zinc cadmium tin arsenide ZnCdSn₂As₄ (space group I-4) by r2SCAN => formation energy referenced to the I-42d phases of CdSnAs₂ and ZnSnAs₂ 6.544 meV atom⁻¹